Calculated properties

Sn3Si4Ge7 [#146], neutral Ge vacancy (VGe) (site 2 of 3), 28-atom simulation cell, with respect to the elemental phases; revTPSS (remark: doubtful: it includes the strain energy of another functional's geometry); E_form 2.47 eV
Ca4SmB3O10 [Cm], neutral B vacancy (site 1 of 2), 36-atom cell, from the pure elements; MACE-MPA-0 (machine-learned potential); E_form 8.31 eV
LaZn4 [Cmcm], neutral Zn vacancy (site 1 of 3), 30-atom cell, Zn-rich; r2SCAN+SOC (remark: doubtful: it includes the strain energy of another functional's geometry); E_form 1.39 eV
In3Al3PSb5 [#156], neutral In-on-Al antisite (InAl) (site 3 of 3), 36-atom simulation cell, with respect to the elemental phases; DFT (PBEsol) (remark: doubtful: it includes the strain energy of another functional's geometry); E_form 0.11 eV